First-principles data

1. monoclinic zirconium oxide, tantalum–hydrogen defect pair ($\mathrm{Ta_{Zr}}$–$\mathrm{H_{i}}$), charge +1, spin 1/2, about C1 symmetry, nucleus: O with 1 Ta at 2.09 Å and 3 Zr at 2.17 to 2.28 Å, 2.09 Å from the atom with the most spin: PBEsol on HSE06 geometries (remark: this charge is never the stable one) Fermi contact hyperfine coupling a$_{iso}$ of ¹⁷O 0.90 MHz, anisotropic ¹⁷O hyperfine coupling constant b (A∥ = a + 2b) -7.05 MHz, quadrupolar coupling constant χ of oxygen-17 -1.31 MHz, net spin within the atom's Voronoi cell 0.063 electrons
2. adjacent Hf-on-Mo and O-on-S substitution pair in suspended monolayer 2H-MoS$_{2}$: r²SCAN+rVV10 (remark: not checked against measurements) formation energy when neutral (from hcp Hf, O2 gas, bcc Mo and α-S) -2.29 eV
3. NiF$_{2}$ (bulk) (P42/mnm), etch reaction NiF2(s) + 2 H(Me2amd)(g) → Ni(Me2amd)2(g) + 2 HF(g) (Me2amd = N,N'-dimethylacetamidinate): HSE06-D3(BJ)//r²SCAN+rVV10 (remark: only r2SCAN+rVV10 has a lab check's verdict) ΔE$_{rxn}$ per atom removed (overall reaction) 2.61 eV
4. lone Au ad-atom on Zr(0001): transition-state theory on PBEsol (remark: the same calculation in r2SCAN+rVV10 missed its lab check on barriers; only a scale, as the barrier is under 3 kT) rate constant k$_{hop}$(250 °C) per path, easiest direction 8.9e+10 s⁻¹, rate constant k$_{hop}$(400 °C) per path, easiest direction 1.7e+11 s⁻¹
5. amorphous InGaZnO$_{4}$ with a surface OH density of 6.9 nm⁻², band of the symmetric C-H stretch of CH3 bonded to C (2 modes per cell) at the reacting site after the step O-AlMe(OiPr)* + H2O → O-Al(OH)(OiPr)* + CH4 (earlier: AlMe2(OiPr) monomer binds at O-H and loses Me as CH4), 1.2 nm² supercell: rev-vdW-DF2 (remark: not checked against measurements; one small patch, and a learned potential made the glass; the product may have lower forms) IR intensity per cell with the field normal to the surface 5.4 km/mol
6. bare MgO(100), one impact of a neutral 35 eV Ar atom, incident along the normal, aimed at a point 0.1 Å from the middle of the widest gap between the top atoms, on a line that passes 1.40 Å from O at the top and 1.45 Å from Mg at the top, slab at 0 K: r²SCAN molecular dynamics (remark: the total energy wasn't well conserved; one trajectory, not a mean) energy of the most energetic Mg recoil in the target 4.60 eV, energy of the most energetic O recoil in the target 4.31 eV
7. theta-aluminium oxide, nitrogen–vacancy defect pair ($\mathrm{N_{O}}$–$\mathrm{V_{Al}}$), charge -2, spin 1, on the Al site with 4 O at a mean 1.77 Å and the O site with 3 Al at a mean 1.83 Å, about Cs symmetry, nucleus: Al with 4 O at 1.75 to 1.81 Å, 4.05 Å from the atom with the most spin: PBEsol on HSE06 geometries ²⁷Al quadrupolar coupling constant 5.94 MHz, net spin within the atom's Voronoi cell 0.007 electrons
8. SiGe (space group F-43m) doped with 3.7×10²⁰ cm⁻³ Mn occupying 1.56% of the Si sublattice, chemically ordered alloy, periodic neutral impurities, r2SCAN lattice of the undoped host, spin-orbit coupling neglected: LAK on r²SCAN geometries (remark: not checked against measurements) CBM energy of the doped crystal relative to the pristine CBM, after alignment at the host cores 0.022 eV, unfolded spectral weight of the conduction band minimum 94 %, fraction of the conduction band edge state on manganese 4.2 %, CBM spin splitting (minority − majority) -0.037 eV